Computed values

Q: What does TASK give for N_Si close to the SiO₂–Si(001) interface (1.5 Å from interface 2 into the Si, bonds to 2 O and 2 Si) (remark: one site in one model; a nearby site is lower; a lower state of another sort isn't counted; includes a wider rearrangement of the stack; its rebonding leaves an atom further out short of a bond; the same calculation in HSE06 missed its lab check)?
A: The transition level above valence band of Si (0/-1) is 0.22 eV.

Q: What does TASK give for a silicon vacancy close to the Si(001)/Al₂O₃ interface (site coordinated to 4 Si in the Si layer, 4.6 Å below its upper (001) interface with Al₂O₃ (interface 1)) (remark: one site in one model; one charge is only metastable; a nearby site is lower; a lower state of another sort isn't counted; not converged with the cell's size; the same calculation in HSE06 missed its lab check)?
A: The transition level above valence band of Si (+2/+1) is -0.43 eV.